First-principles data

beta-molybdenum monoboride ((001) biaxial strain, ε = +1.6%) was studied in HSE06, where its calculated band gap equals 0.0 eV. In the lab, unstrained MoB (β, Cmcm) shows a band gap of 0 eV (metallic, no gap).

NaGaS2 in P-3m1 (on the lattice of NaInS2) was studied in evGW0@r²SCAN, where its calculated band gap equals 2.8 eV.

Within MS-B86bl, HfTi$_{2}$In$_{3}$ in P$\bar{3}$m1, #164 is found to have a calculated band gap of 0.0 eV.

Within DSH, tetragonal lead titanate (ε = -3.6% along [100], all other strain components zero) is found to have a calculated band gap of 3.4 eV.

OsRuP$_{4}$ in P2/m, #10 was studied in evGW@r²SCAN, where its calculated band gap equals 1.1 eV.

Within LDA, Sr2Y in R-3m (on the lattice of Sr2Ca) is found to have a calculated band gap of 0.0 eV.

Cu2HgSnS2Se2 in Fmm2 was studied in B1WC, where its calculated band gap equals 0.5 eV.

Within vdW-DF-C09, CdSnS$_{2}$ in R$\bar{3}$m, #166 (remark: doubtful: the gap is so narrow that the bands may be crossed or inverted) is found to have a calculated band gap of 0.1 eV.